Simulation summary

Formula; Symmetry; Case; Functional; Remark; Electron work function [eV]
PtPdSi; Amm2; (0 1 0) surface plane, film thickness 9.3 Å; PBEsol; doubtful: the cells may differ in a second way, such as a distortion that only some of them made, so their differences needn't come from the stated change; 4.88
Sc3RhCo2; P4/mmm; (1 0 1) surface plane, film thickness 5.9 Å; PBEsol; -; 3.54
LaSc2Al2; P4/mbm; (1 0 0) surface plane, film thickness 4.3 Å; r2SCAN; -; 3.82
Nb3W2Mo4; P-3m1; (10-10) surface plane, film thickness 15.5 Å; HISS; -; 3.94
WPd2; Immm; (1 0 0) surface plane, film thickness 6.9 Å; PBEsol; -; 4.77
CoNiCuAl2; P3m1; (11-20) surface, 5.9 Å film; r2SCAN; -; 4.66
Ta3Mo2Rh; Cmmm; (010) surface, 13.4 Å film; r²SCAN+SOC; -; 4.81
Nb2RuTe4; -; (110)-oriented slab, around 11 Å in thickness, indices relative to the ordered structure's axes; r2SCAN; -; 4.70